Computed values

crystal & symmetry & functional & result \\
\hline
RbIn2NpI6 & R3 & r²SCAN+U & first-neighbor distance r(Np–I) 3.12 Å; first-neighbor distance r(In–I) 3.43 Å; first-neighbor distance r(Rb–I) 3.62 Å \\
Cs2CeAg2S4 & C2/m & r²SCAN+rVV10 & first-neighbor distance r(Ag–S) 2.52 Å; first-neighbor distance r(Ce–S) 2.75 Å; first-neighbor distance r(Cs–S) 3.50 Å \\
CuInGa4Se8 & P-42m & r²SCAN+rVV10 & first-neighbor distance r(Ga–Se) 2.39 Å; first-neighbor distance r(Cu–Se) 2.41 Å; first-neighbor distance r(In–Se) 2.59 Å \\
YZrGe & P4/nmm & DFT-r2SCAN & first-neighbor distance r(Zr–Ge) 2.96 Å; first-neighbor distance r(Y–Ge) 3.04 Å \\